First-principles data

At the PBEsol level, PtCoO2 delafossite (biaxially strained by +3% in the (10-10) plane) shows a Fermi-surface average of v_F of 4.623 10⁵ m/s, a strain energy per atom of 28.88 meV/atom and a direction-averaged in-plane stress σ_ip (positive for tension) of 14.49 GPa.